DFT results

At the HSE06 level, rhombohedral Y3BiO6 (yttrium bismuth oxide) (space group R-3) shows a theoretical band-gap energy of 3.84 eV. At the HSE06 level, rhombohedral La2MgNbO6 (lanthanum magnesium niobium oxide) (space group R-3) shows a theoretical band-gap energy of 1.92 eV. At the HSE06 level, orthorhombic KZnRhF6 (potassium zinc rhodium fluoride) (space group Imma) shows a theoretical band-gap energy of 3.69 eV. According to HSE06, NaLiAg2Cl4 (space group Pmn21) has a theoretical band-gap energy of 2.82 eV. According to HSE06, monoclinic C4H16As2N2O8 (space group P2_1/c) has a theoretical band-gap energy of 6.43 eV. At the HSE06 level, rhombohedral KOs(PO4)2 (space group R-3) shows a theoretical band-gap energy of 2.34 eV. At the HSE06 level, monoclinic NaMnGe2O6 (space group C2/c) shows a theoretical band-gap energy of 2.74 eV. At the HSE06 level, Sr2CaF6 (space group Immm) shows a theoretical band-gap energy of 9.07 eV. At the r2SCAN+rVV10 level, monoclinic Co2PdTa4Se12 (cobalt palladium tantalum selenide) (space group C2/m) shows a theoretical band-gap energy of 0.00 eV. At the r2SCAN level, orthorhombic Mg6Ni5 intermetallic (space group Immm) shows a theoretical band-gap energy of 0.00 eV. At the HSE06 level, rhombohedral W2(PO4)3 (space group R-3) shows a theoretical band-gap energy of 1.39 eV. At the HSE06 level, triclinic FrCl4 (francium chloride) (space group P1) shows a theoretical band-gap energy of 3.03 eV. At the r2SCAN+U level, CsFeO4 (space group Pnma) shows a theoretical band-gap energy of 0.30 eV. At the r2SCAN level, LiPuCo2P2 (space group P-3m1) shows a theoretical band-gap energy of 0.00 eV. At the GW (G0W0 from r2SCAN) level, orthorhombic Zn3BeO4 (zinc beryllium oxide) (space group Pmn2_1) shows a theoretical band-gap energy of 4.14 eV. According to r2SCAN, monoclinic Ba3LaNp2O9 (barium lanthanum neptunium oxide) (space group Cm) has a theoretical band-gap energy of 0.94 eV.